Relaxed structures from a DFT study of interstitial Ag near the interface of amorphous Al2O3 on amorphous InGaZn4O7

They can include metastable forms and reference structures, such as a clean host or a free molecule. Learned potentials proposed many of the starting structures, and made any amorphous part.

A periodic cell (AgAl104Ga22In22O310Zn88, charge +1), relaxed in HSE06:
547
Lattice="11 11 0 -11 11 0 0 0 25.5228" pbc="T T T"
Zn 3.581 4.395 0.033
Al 3.621 12.341 0.041
Al -7.372 12.351 0.015
Zn 3.576 15.39 0.033
Zn 0.56 1.346 0.162
O -2.431 7.762 0.166
Zn 0.562 12.343 0.169
O -5.471 14.891 0.151
O 5.519 14.881 0.163
O -2.437 18.758 0.169
Al -0.304 4.592 0.326
Zn 2.259 6.964 0.338
Al -0.303 15.589 0.322
Zn 2.252 17.968 0.343
Zn -0.474 7.909 0.415
Zn -5.903 8.639 0.355
Zn 5.098 8.635 0.364
Zn -0.476 18.908 0.405
Ga -4.345 11.5 0.486
Ga 6.647 11.5 0.495
O -3.989 9.732 0.56
O 7.006 9.73 0.57
In -3.418 5.831 0.654
In -3.424 16.825 0.651
O -7.791 8.844 0.76
O 3.207 8.835 0.764
O 3.002 5.614 1.42
O -4.982 7.207 1.412
O 6.017 7.198 1.421
Zn -2.377 13.306 1.4
Zn 8.618 13.304 1.405
O 3.002 16.614 1.417
O 3.965 12.85 1.7
O -7.031 12.862 1.675
O -0.566 1.559 1.805
O -0.562 12.564 1.814
O -3.228 3.989 2.049
O -0.131 4.481 2.109
O 0.866 7.606 2.096
In 7.748 8.449 2.103
In -3.251 8.455 2.098
O -4.12 12.36 2.093
O 6.871 12.363 2.1
O -3.228 14.991 2.051
O -0.122 15.48 2.103
O 0.873 18.603 2.085
In -5.274 14.19 2.241
In 5.725 14.201 2.254
Zn 4.464 6.523 2.379
Zn 4.469 17.524 2.365
Zn 1.361 5.706 2.555
O -2.337 6.594 2.552
Zn -8.625 8.895 2.588
Zn 2.368 8.893 2.59
Zn 1.368 16.703 2.558
O -2.32 17.594 2.562
Zn -0.306 10.903 2.763
Zn 10.692 10.898 2.756
O -1.465 9.359 2.941
O -1.465 20.353 2.946
O -9.325 10.686 3.016
O 1.677 10.681 3.039
Ga -7.938 11.964 3.021
Zn 0.327 2.794 3.141
Ga 3.065 11.959 3.054
Zn 0.336 13.804 3.148
O -6.133 15.859 3.286
O 4.867 15.877 3.3
Zn -0.52 7.687 3.529
Zn -0.517 18.68 3.509
In -2.068 4.824 3.631
O -7.204 7.911 3.609
O 3.79 7.914 3.623
O -4.044 9.582 3.627
O 6.963 9.576 3.631
In -2.07 15.824 3.639
O 2.174 2.441 3.773
O -6.611 11.011 3.833
Zn -4.698 11.63 3.839
O 2.176 13.437 3.802
O 4.396 11.002 3.87
Zn 6.301 11.656 3.852
O -5.443 13.529 4.335
O 5.546 13.548 4.345
O 1.947 5.461 4.436
Zn -5.701 8.915 4.434
Zn 5.292 8.946 4.419
O 1.943 16.465 4.442
In 3.422 3.857 4.61
Ga -2.362 10.002 4.587
Ga 8.645 10.003 4.588
In 3.433 14.862 4.618
O -0.8 3.391 4.675
O -0.789 14.422 4.672
Zn -5.25 5.707 4.831
O -0.733 11.158 4.769
O 10.277 11.155 4.761
Zn -5.223 16.668 4.806
O 0.927 19.393 4.845
O 0.914 8.386 4.874
O -1.045 6.304 5.019
O -1.064 17.336 5.05
Zn 2.59 7.306 5.068
Zn 1.043 10.339 5.075
Zn -9.942 10.351 5.06
Zn 2.611 18.311 5.064
O -3.425 5.009 5.276
O 7.679 11.433 5.327
O -3.412 15.996 5.302
O -3.336 11.411 5.363
O 6.341 7.336 5.516
O -4.66 7.357 5.556
In 0.375 4.822 5.728
Zn -6.771 11.428 5.723
In 0.369 15.846 5.739
O -2.088 8.623 5.778
Zn 4.234 11.396 5.767
O -2.093 19.646 5.824
Ga -2.884 6.85 5.899
Zn 9.41 12.535 5.922
Ga -2.879 17.873 5.902
Zn -1.596 12.504 5.958
O 4.625 4.629 6.057
O 4.621 15.636 6.078
O -5.927 9.712 6.187
O 5.14 9.698 6.219
O -8.625 11.181 6.202
O 2.363 11.179 6.212
In -4.568 14.162 6.157
In 6.429 14.212 6.174
In -0.27 7.938 6.59
In -0.239 18.977 6.563
O 1.774 3.545 6.652
O 1.765 14.582 6.678
O 3.224 18.707 6.845
O 3.219 7.701 6.857
Zn -4.39 10.771 6.901
Zn 6.66 10.818 6.888
Zn 1.483 1.62 7.03
O -5.65 12.421 7.004
O 5.345 12.448 7.004
Zn 1.497 12.653 7.018
Zn 5.234 8.007 7.124
O 8.169 13.445 7.14
Zn -5.705 8.109 7.232
O -2.813 13.46 7.154
O 0.541 6.146 7.412
O 0.501 17.177 7.429
Zn -8.27 9.564 7.467
Zn 2.7 9.566 7.486
O -0.332 1.424 7.603
O 0.731 9.344 7.645
O -0.315 12.445 7.601
O 0.739 20.394 7.613
O -2.28 6.89 7.723
O -2.398 17.894 7.783
Zn 4.625 5.056 7.951
Zn 4.654 16.108 7.971
O -4.815 14.962 8.153
O 6.225 15.029 8.182
Zn 2.286 17.785 8.235
Zn 2.263 6.782 8.26
Zn -1.315 2.841 8.54
Ga 1.935 3.797 8.506
O -5.412 6.74 8.542
O 5.643 6.709 8.501
O -4.256 9.637 8.452
O 6.923 9.875 8.52
Ga 1.93 14.833 8.53
Zn -6.779 12.167 8.573
Zn 4.197 12.224 8.553
Zn -1.297 13.865 8.554
Zn -3.726 16.519 8.619
Zn 0.039 10.82 8.657
Zn 0.014 21.807 8.675
Zn -3.711 5.616 8.824
Zn -4.011 13.323 8.8
Zn 6.979 13.362 8.793
Zn -0.784 5.707 8.947
O -7.184 10.287 8.924
O 3.779 10.341 8.899
O -8.47 13.087 8.884
O 2.516 13.124 8.894
Zn -0.778 16.74 8.983
O 3.074 5.089 9.085
In -2.687 8.504 9.116
O 3.081 16.115 9.11
In 8.272 8.496 9.177
O -2.246 4.445 9.343
O 0.351 3.97 9.384
O 0.344 15.015 9.414
O -2.268 15.512 9.354
O -1.52 10.12 9.684
O 9.508 10.083 9.781
O 2.506 7.655 9.928
O -5.325 12.381 9.927
O 5.658 12.417 9.935
O 2.361 18.717 9.863
Zn 5.686 10.354 9.961
Zn -5.294 10.232 10.101
O -2.426 13.049 10.072
O 8.541 13.016 10.087
O -0.495 7.077 10.275
Zn 5.231 7.159 10.316
O -9.853 10.958 10.291
O 1.173 10.955 10.262
O -0.578 18.132 10.319
O -3.445 7.086 10.41
Zn -5.457 7.261 10.407
In -8.139 9.594 10.696
In 2.872 9.603 10.711
O 7.411 7.487 10.778
Ga 8.536 11.341 10.79
Ga -2.44 11.37 10.811
O 4.879 8.917 11.038
In -8.863 12.665 10.987
In 2.139 12.668 10.986
Ga -2.618 3.659 11.106
Ga 1.142 7.227 11.074
Ga -2.573 14.675 11.111
Ga 1.096 18.252 11.07
O -6.221 8.832 11.243
Zn 3.469 16.096 11.233
Zn 0.343 4.357 11.342
Zn 3.403 5.024 11.278
Zn -0.24 9.934 11.364
O -3.832 10.412 11.391
Ga -5.606 13.439 11.399
Ga 5.374 13.453 11.425
O -4.387 14.838 11.358
O 6.574 14.87 11.375
Zn 0.408 15.392 11.397
Zn -0.191 20.967 11.43
O -7.321 14.115 11.481
O 3.676 14.166 11.481
O 7.165 10.45 11.563
Zn -1.99 6.956 11.728
O -1.446 4.897 11.843
O 4.927 6.02 11.829
O -7.526 11.291 11.844
O 3.484 11.297 11.839
O -1.401 15.933 11.838
Zn -1.977 18.011 11.81
O 1.638 5.691 12.046
O -6.059 6.137 11.954
O 1.206 8.815 11.985
O 1.256 19.805 12.041
O 0.688 2.625 12.145
O 0.718 13.645 12.149
O 1.71 16.761 12.058
Zn 6.435 8.674 12.158
O -1.21 11.406 12.155
O 9.701 11.395 12.258
O -1.567 8.659 12.632
Zn -4.509 16.283 12.721
Zn -4.55 5.281 12.8
O -1.451 19.699 12.755
O -2.568 2.617 12.924
O -2.514 13.647 12.909
Zn -6.234 7.858 12.989
Zn -3.21 9.604 13.033
O -5.367 12.628 13.143
Ga -0.808 12.938 13.1
Ga -0.823 2.023 13.176
Zn 8.401 10.142 13.249
O 5.591 12.642 13.178
Al -6.87 11.527 13.433
Al 4.079 11.517 13.455
O -3.027 6.234 13.614
O -2.959 17.243 13.596
Zn 0.093 8.588 13.662
Zn 0.2 19.564 13.727
Zn -1.402 5.223 13.793
Zn -1.304 16.27 13.792
O 2.672 7.517 13.895
O 3.042 18.543 13.908
Al 1.81 6.004 14.02
Ag 4.779 6.854 14.037
O -4.625 8.336 14.129
O 6.528 8.435 14.084
Ga -3.877 13.424 14.116
Zn -6.689 14.249 14.139
Zn 4.31 14.22 14.124
Al 2.051 17.073 14.062
Zn 1.576 2.646 14.167
O 2.7 4.413 14.221
O 0.058 6.654 14.164
Ga 7.103 13.402 14.17
Zn 1.545 13.726 14.155
O -7.791 12.647 14.325
O 3.139 12.655 14.295
O -4.807 15.075 14.333
O 2.76 15.437 14.254
O 0.276 17.665 14.264
O 0.208 1.193 14.398
O -0.473 3.701 14.41
O -6.729 9.986 14.357
O 4.246 9.979 14.369
O -0.388 14.782 14.418
O 6.195 15.061 14.372
O 0.156 12.284 14.454
O -3.755 10.66 14.617
O 7.265 10.768 14.65
O 1.245 9.681 14.844
Al 2.84 8.9 14.916
O 1.319 20.654 14.893
Al -3.399 7.317 14.983
Al -8.077 8.924 14.987
Al -3.353 18.33 14.964
Al 5.845 9.802 15.224
Al -5.165 9.774 15.265
Al -10.611 10.999 15.59
Al 0.368 11.031 15.576
O -1.89 7.815 15.844
O -3.201 12.914 15.782
O 7.83 12.934 15.834
O 1.586 5.878 15.921
O -1.917 18.789 15.893
O 4.279 5.702 15.993
Al 0.004 6.751 15.992
O -1.284 10.438 15.978
O 9.714 10.414 15.959
Al -2.863 11.209 16.001
O 4.38 16.697 16.03
O 1.881 17.032 16.023
Al -0.23 3.831 16.134
Al 2.852 4.481 16.136
Al 8.151 11.234 16.078
Al -0.195 14.79 16.135
Al -5.103 15.774 16.063
Al 5.907 15.779 16.077
O -4.287 17.428 16.142
Al 0.24 17.721 16.086
O 4.593 14.236 16.183
O -6.372 14.278 16.187
Al 2.996 15.435 16.171
O 1.485 3.222 16.262
O -4.116 6.375 16.27
O 1.526 14.268 16.287
O -1.014 5.423 16.56
O 3.171 8.342 16.567
O -7.767 8.414 16.63
O -5.646 11.181 16.566
O 5.373 11.184 16.559
O -0.817 16.431 16.642
O -4.589 8.917 16.714
O 6.403 8.927 16.675
O -3.654 4.162 17.034
Al -1.254 8.991 16.984
O -3.567 15.215 16.974
Al -1.245 19.961 16.99
O 0.328 8.186 17.058
O -10.12 11.541 17.105
O 0.887 11.574 17.084
Al -6.145 12.801 17.124
Al 4.863 12.785 17.144
O 0.368 19.215 17.074
O -1.122 2.899 17.269
O -1.155 13.929 17.262
Al 3.511 17.5 17.412
Al -2.533 5.416 17.535
Al 3.55 6.51 17.455
Al -3.029 13.57 17.527
Al 1.611 1.998 17.552
Al 1.642 13.009 17.552
Al 7.979 13.584 17.579
Al -2.348 16.331 17.594
O -3.251 11.03 17.742
Al -4.586 7.491 17.826
Al 6.449 7.453 17.752
Al 1.916 8.63 17.808
O 7.75 11.006 17.784
O 3.037 4.768 17.91
O -7.71 12.54 17.937
Al 1.951 19.662 17.851
Al 6.093 10.239 17.977
Al -4.904 10.272 17.988
O 3.302 12.52 17.954
O 3.094 15.732 17.952
O 6.178 13.328 18.248
O -4.811 13.376 18.207
O 5.071 6.519 18.416
O -5.979 6.581 18.448
O -3.185 17.591 18.513
O -3.241 6.635 18.615
O 2.446 7.209 18.641
O 2.418 18.195 18.638
O -1.516 9.435 18.679
O -1.491 20.446 18.679
O 2.213 10.021 18.813
O 1.111 2.963 18.937
O -8.76 10.045 18.855
O 1.107 13.949 18.941
O 5.974 8.796 19.049
Al -0.796 3.106 19.107
O -1.862 4.587 19.084
O -5.035 8.85 19.082
O -2.198 12.912 19.088
O 8.809 12.911 19.109
Al -0.783 14.07 19.123
Al -2.051 11.151 19.244
Al 3.334 11.31 19.243
O -1.8 15.582 19.154
O 5.094 11.106 19.327
O -5.894 11.173 19.325
Al 8.961 11.152 19.267
Al -7.656 11.358 19.257
Al 2.513 4.203 19.476
Al 2.522 15.195 19.501
Al -5.244 14.115 19.729
Al 5.74 14.111 19.742
O -4.552 4.702 20.073
O 1.147 5.307 20.073
Al -5.806 5.945 20.084
Al 5.208 5.941 20.084
O 0.735 8.41 20.148
Al -0.992 8.501 20.067
O -7.043 14.132 20.09
O 3.947 14.115 20.118
O -4.527 15.708 20.064
O 1.144 16.296 20.083
Al -0.984 19.527 20.079
Al -2.817 5.633 20.163
Al -2.82 16.645 20.16
O 0.739 19.42 20.161
Al 2.033 6.971 20.34
O -0.32 11.254 20.261
O 10.685 11.261 20.274
Al 2.034 17.961 20.343
Al 1.181 10.142 20.409
Al -9.804 10.155 20.432
O -1.642 6.987 20.477
O -1.703 18.038 20.462
O 3.584 5.593 20.628
Al -5.959 8.653 20.577
Al 5.054 8.654 20.561
O -3.237 10.819 20.558
O 7.766 10.809 20.571
O 3.577 16.585 20.646
O -8.545 11.44 20.792
O 2.455 11.4 20.778
O -0.462 3.046 20.944
Al 6.113 11.349 20.858
Al -4.885 11.363 20.87
O -7.683 8.339 20.983
O 3.326 8.343 20.975
O -0.452 14.019 20.957
O -5.143 7.172 21.194
O 5.87 7.17 21.183
O -5.095 13.086 21.152
O 5.905 13.067 21.157
Al 0.585 4.37 21.423
Al 0.58 15.356 21.428
O -1.479 9.188 21.644
Al -0.251 1.443 21.67
O -5.704 10.004 21.653
O 5.314 9.988 21.66
Al -0.241 12.417 21.675
O -1.461 20.207 21.661
Al -6.75 13.648 21.839
Al 4.258 13.633 21.854
O 2.206 3.767 22.038
O -2.625 5.553 22.03
O 2.197 14.76 22.048
O -2.615 16.565 22.027
O 1.848 6.644 22.136
O 1.844 17.641 22.143
Al -1.963 7.298 22.193
Al -2.586 10.492 22.223
Al 8.412 10.495 22.24
Al -1.97 18.31 22.194
O -10.038 10.087 22.365
O 0.948 10.079 22.353
Al 3.295 5.345 22.502
O -1.754 12.128 22.525
O 9.242 12.139 22.529
Al 3.291 16.338 22.512
Al -8.644 11.334 22.582
Al 2.357 11.313 22.569
Al -8.013 8.07 22.748
Al 2.99 8.075 22.742
O 3.961 12.146 22.767
O -7.038 12.165 22.772
O -6.278 15.094 22.809
O 4.717 15.08 22.826
O 1.072 1.632 22.931
O 1.083 12.612 22.933
O -0.201 4.821 22.959
O -3.359 7.929 23.011
O 7.638 7.951 23.006
O -4.156 11.332 22.98
O 6.845 11.326 23.002
O -0.208 15.824 22.958
Al -5.018 7.218 23.082
Al 5.984 7.227 23.079
O -6.781 6.828 23.166
O 4.224 6.833 23.154
Al -2.035 4.588 23.338
O -0.555 7.497 23.272
Al -2.035 15.593 23.336
O -0.557 18.501 23.27
Al -0.379 9.312 23.363
Al -5.927 10.571 23.377
Al 5.075 10.571 23.381
O -3.433 14.389 23.39
O 7.563 14.387 23.402
Al -0.376 20.319 23.365
O 3.262 9.85 23.479
O -7.732 9.853 23.48
Al -3.093 12.668 23.535
Al 7.903 12.668 23.547
Al 0.828 6.362 23.646
Al 0.823 17.359 23.645
Al 1.654 3.28 23.765
Al 1.657 14.264 23.768
O -2.031 9.949 23.888
O 8.972 9.954 23.903
Al -4.947 15.225 23.988
Al 6.049 15.22 24.003
O 2.29 5.101 24.081
O -5.237 8.873 24.076
O 5.758 8.871 24.086
O 2.286 16.091 24.088
O -4.462 5.881 24.218
O 1.946 7.874 24.208
O -4.455 16.886 24.206
O 1.942 18.876 24.211
Al -3.293 8.89 24.545
Al 7.705 8.897 24.552
O -7.981 13.745 24.756
O 3.014 13.73 24.77
Al -8.874 9.577 24.991
Al 2.124 9.573 24.994
O 0.4 3.175 25.087
O -1.915 4.751 25.117
O 0.304 9.541 25.074
O -5.942 11.415 25.07
O 5.05 11.41 25.079
O 0.392 14.166 25.08
O -1.918 15.747 25.118
O 0.305 20.545 25.078
O -2.979 12.481 25.258
O 8.017 12.477 25.268
O 0.358 6.158 25.416
O 0.351 17.157 25.411
O -8.818 11.326 25.487
O 2.179 11.314 25.513
